Computed values

At the PBE level, a free-standing 2D crystal of GaTe shows a VBM depth below vacuum of 5.30 eV.
According to rev-vdW-DF2, AlBN2 (11-20) [R3m] (4.3 Å thick film) has a VBM depth below vacuum of 4.96 eV.
At the HSE06@PBE level, a free-standing 2D crystal of ordered HfSe0.75S1.25 [Cm] (1 monolayer) shows a VBM depth below vacuum of 6.37 eV.
According to RPBE, a free-standing 2D crystal of WSSe (remark: doubtful) has a VBM depth below vacuum of 4.86 eV.
At the r2SCAN level, the (010) surface of beta-Ag2Te [P21/c] (8.8 Å film) shows a VBM depth below vacuum of 4.88 eV.
At the PBE0@PBE level, a (110) surface slab of InN (t ≈ 11 Å, outermost In atoms replaced with B) shows a VBM depth below vacuum of 7.15 eV.
According to LDA, a free-standing 2D crystal of BiSbTe3 [R3m] (N = 2 layers) has a VBM depth below vacuum of 5.15 eV.
According to PBEsol, a (001) surface slab of Ba2SnO4 (t ≈ 13 Å, outermost Ba atoms replaced with Pb) has a VBM depth below vacuum of 4.80 eV.
According to PBE, Li2TaNbO6 (11-20) [R-3] (7.7 Å thick film) has a VBM depth below vacuum of 7.05 eV.
According to PBE+D3(BJ), a free-standing 2D crystal of alpha-HfNBr (1 monolayer) has a VBM depth below vacuum of 6.09 eV.
At the PBE level, rutile HfO2 (100) [P42/mnm] (9.6 Å thick film) shows a VBM depth below vacuum of 7.60 eV.
According to PBEsol, GeSiCSn (11-20) [P3m1] (3.7 Å thick film) has a VBM depth below vacuum of 4.84 eV.
At the LDA level, a (110)-oriented surface of hafnon (HfSiO4) (7.0 Å thick film) shows a VBM depth below vacuum of 8.14 eV.
At the r2SCAN level, the (001) surface of GeSiO4 [P-421m] (5.6 Å film) shows a VBM depth below vacuum of 8.45 eV.
At the PBE level, the (100) surface of Ag2BrI [C2/m] (19.2 Å film) (remark: doubtful: the cells may differ in a second way, such as a distortion that only some of them made, so their differences needn't come from the stated change) shows a VBM depth below vacuum of 5.08 eV.
According to r2SCAN, a free-standing 2D crystal of TiSSe [R3m] (1 monolayer) has a VBM depth below vacuum of 6.49 eV.
At the PW91 level, CuPt-ordered InP0.5As0.5 (11-20) (4.2 Å thick film) shows a VBM depth below vacuum of 5.28 eV.
According to PBE+D3(BJ), a free-standing 2D crystal of HfZr2S6 [C2/m] (N = 2 layers) has a VBM depth below vacuum of 6.36 eV.
At the r2SCAN+rVV10 level, a free-standing 2D crystal of TiFeI6 [R3] (N = 2 layers) shows a VBM depth below vacuum of 5.54 eV.
At the PBEsol level, a sheet of HfSSe [P3m1] (4 layers) shows a VBM depth below vacuum of 5.68 eV.
At the PBEsol level, the (11-20) surface of wurtzite MgSe [P63mc] (4.2 Å film) shows a VBM depth below vacuum of 6.43 eV.
According to LDA, a free-standing 2D crystal of As2Se3 [R-3m] (1 monolayer) has a VBM depth below vacuum of 5.61 eV.
According to HSE06, In2S3 (11-20) [R-3] (6.5 Å thick film) has a VBM depth below vacuum of 6.97 eV.
At the PBEsol level, monoclinic InGaO3 (100) (12.7 Å thick film) shows a VBM depth below vacuum of 6.74 eV.
At the PBE level, h-MgO (0001) [P63/mmc] (8.5 Å thick film) shows a VBM depth below vacuum of 5.55 eV. In the lab, MgO (Fm-3m) shows an ionisation energy of 6.7 eV (MIES).
At the HSE06 level, a free-standing 2D crystal of WMoS2Te2 [Cm] (1 monolayer) (remark: doubtful) shows a VBM depth below vacuum of 4.80 eV.
According to PBEsol, a sheet of HfSe2 has a VBM depth below vacuum of 5.46 eV.
According to PBE+D3(BJ), a free-standing 2D crystal of MoSeTe [Cm] (N = 2 layers) (remark: doubtful) has a VBM depth below vacuum of 4.80 eV.
According to PBE0@PBE, rocksalt PbSe (001) [Fm-3m] (9.3 Å thick film) has a VBM depth below vacuum of 5.18 eV.
At the HSE06@PBE level, the (001) surface of NaMgF3 [Pnma] (8.0 Å film) shows a VBM depth below vacuum of 9.80 eV.
At the PBE+D4 level, the (100) surface of Cd3Hg2Te5 [I-4m2] (6.9 Å film) shows a VBM depth below vacuum of 5.00 eV.
At the PBE level, AlB3N4 (11-20) [P3m1] (6.8 Å thick film) shows a VBM depth below vacuum of 5.37 eV.